First-principles data

TASK predicts that interstitial H near the interface of Al2O3 on cation-terminated In0.5Ga0.5As(001) (0.6 Å into the amorphous Al2O3 from interface 1, the upper cation-terminated (001) face of In0.5Ga0.5As against Al2O3, bonded to 1 O at charge +1, bonded to 1 O at charge -1) (remark: one site in one model; one charge is only metastable; includes a wider rearrangement of the stack; the H stays a proton, with its electrons on the stack's own atoms; not converged with the cell's size; the same calculation in HSE06 missed its lab check) has a trap energy E_T − E_V for the 0/-1 transition, with respect to the In0.5Ga0.5As valence band of 0.84 eV.